At the HSE06 level, Sn2Ca5As6 [Pbam, no. 55] shows a theoretical direct gap Eg^dir of 0.60 eV and a theoretical Eg (with SOC) of 0.52 eV.